DFT results

compound & space group & case & method & result \\
\hline
orthorhombic K$_2$MnTe$_2$ & No. 72 & - & r2SCAN+rVV10 & density 3.64 g/cm³; energy above competing phases -37 meV/atom; cohesive energy 3.14 eV/atom \\
α-GaGeTe & - & - & r2SCAN+rVV10 & electron effective mass 0.21 electron masses \\
trigonal Rb$_2$LiNiH$_6$ & No. 164 & - & r²SCAN & highest vibration at Γ, without the longitudinal shift 1541 cm⁻¹; lowest optical vibration 64 cm⁻¹ \\
tetragonal KSb & No. 77 & - & r2SCAN+rVV10 & magnetic moment 0.00 μB per atom \\
orthorhombic Cs$_6$Tl$_4$Ca$_5$Cl$_{20}$ & No. 44 & - & r2SCAN+rVV10 & volume 32.3 Å³ per atom \\
orthorhombic Na$_3$YF$_6$ & No. 33 & - & HSE & calculated least direct gap 8.50 eV \\
monoclinic CuAlSi$_2$As$_4$ & No. 7 & - & HSE & magnetic moment 0.00 μB per atom \\
rhombohedral Cd$_4$Tl$_3$ & No. 166 & - & r²SCAN & formation energy 0.04 eV per atom \\
tetragonal LaLuZn$_2$ & No. 123 & - & r²SCAN & density 7.87 g/cm³; energy above competing phases 16 meV/atom; cohesive energy 3.14 eV/atom; states at Fermi level 0.82 per eV per atom \\
Rh3HgInS2 & R-3m & - & linear response in PBEsol & electron-phonon coupling λ 0.42 \\
Cs2Pb2O3 & R-3m & - & HSE & calculated least direct gap 2.09 eV; density 6.22 g/cm³; energy above competing phases 13 meV/atom \\
Ca2AuAs & Fm-3m & - & r2SCAN, of the electrons alone, at long wavelengths & refractive index 5.240; birefringence 0.000 \\
tetragonal CsInSe$_2$ & No. 119 & - & r2SCAN+rVV10 & density 5.19 g/cm³; cohesive energy 3.32 eV/atom \\
trigonal Tl$_2$CaS$_2$ & No. 164 & - & DD-RSH-CAM with spin-orbit coupling & calculated excess of the least direct gap over the band gap by DD-RSH-CAM 0.47 eV \\
CsCl-type ThBi & - & - & anisotropic Eliashberg theory in PBEsol & superconducting temperature by anisotropic Eliashberg theory 4.0 K \\
Y2GeS & I41/amd & temperature: 300 & PET-OMAD, anharmonic (SCPH), on a structure that the potential relaxed and DFT didn't & lowest static frequency in the superlattice at 300 K by SCPH in a learned potential 35 cm⁻¹; static frequency of the softest mode that doubles the cell at 300 K by SCPH in a learned potential 62 cm⁻¹; anharmonicity σ, with zero-point motion, at 300 K by SCPH in a learned potential 0.17; vibrational free energy at 300 K by SCPH in a learned potential -16.8 meV per atom; temperature from which it is stable by SCPH in a learned potential 0.0 K; anharmonicity σ, without zero-point motion, at 300 K by SCPH in a learned potential 0.17 \\
tetragonal NiSi$_5$P$_4$ & No. 82 & - & r2SCAN+rVV10 & formation energy -0.23 eV per atom \\
RbBaIrH6 & F-43m & - & HSE & calculated band gap 4.28 eV \\
ReCoB & Pnma & wavelength: 450, thickness: 10 & GGA-PBEsol & chroma C* 6; share of sunlight that a flat surface absorbs 37 %; transmittance of daylight through a film 10 nm thick 13 %; width of the hyperbolic range of photon energy 0.00 eV; contrast of the reflectance between polarisations at 450 nm 14 points \\
trigonal Li$_7$Ba$_3$Au$_2$ & No. 164 & - & r²SCAN & density 3.98 g/cm³; energy above competing phases 19 meV/atom; cohesive energy 2.26 eV/atom; states at Fermi level 0.70 per eV per atom \\
orthorhombic NaZrNSe & No. 59 & - & r2SCAN+rVV10 & static dielectric constant 20.1 \\
Sc3CuB & R-3c, No. 167 & - & GGA-PBE & formation energy -0.11 eV per atom \\
tetragonal AgBrF$_4$ & No. 140 & - & r²SCAN & electronic permittivity by r2SCAN 3.41 \\
tetragonal Na$_3$CaNiGe & No. 129 & - & r²SCAN & volume 28.4 Å³ per atom \\
trigonal CdSb$_2$O$_6$ & No. 162 & - & PBE, averaged at 300 K & mean hole mass 4.52 mₑ \\
hexagonal NaGaTi$_2$O$_2$ & No. 187 & - & r²SCAN & formation energy -1.93 eV per atom \\
monoclinic KSnCl$_3$ & No. 11 & - & r2SCAN+rVV10 & volume 29.7 Å³ per atom \\
triclinic AgCdScI$_6$ & No. 1 & - & r2SCAN+rVV10 & magnetic moment 0.00 μB per atom \\
monoclinic HgNbVO$_6$ & No. 8 & - & r2SCAN+D4 & calculated band gap 2.02 eV \\
hexagonal LaBeSi & No. 187 & - & r²SCAN & largest atomic moment 0.21 μB; magnetisation 0.14 T; size of the spin polarisation at Fermi level 29 %; lead of parallel spins over the best other order 66 meV per magnetic atom \\
monoclinic Pb$_2$GeF$_8$ & No. 12 & - & DD-r2SCANH with spin-orbit coupling & calculated band gap 7.74 eV \\
Pr3InO & Pm-3m & - & PBEsol, Reuss's bound at 300 K & Reuss bulk modulus at 300 K by PBEsol 76 GPa \\